{"compound": "a-InGaZnO4 (cooling rate 270 K/ps)", "system": "O atom (bonded to 1 In, 1 Ga and 1 Zn; 3.71 Å from the defect) at an O vacancy holding one H (charge -1; as H on metal; the missing O was bonded to 2 In, 1 Ga and 1 Zn; nearest metals In at 1.9 Å, Ga at 1.9 Å, Zn at 2.0 Å, In at 2.7 Å and Ga at 3.6 Å)", "method": "LAK on r2SCAN geometries", "remark": "such values missed their lab check; a learned potential made the glass; it may ionize in a larger cell; metals trap two of the electrons, and in HSE06 such forms are almost never as stable as charge +1", "quadrupole coupling C_Q of ¹⁷O [MHz]": 5.15}